First-principles data

LDA run on CaIrAlGa5 (P4mm) (remark: doubtful: it includes the strain energy of another functional's geometry) finished: energy of mixing from CaIrGa6 and CaIrAl6 in the P4/mmm structure = 50.99 meV/atom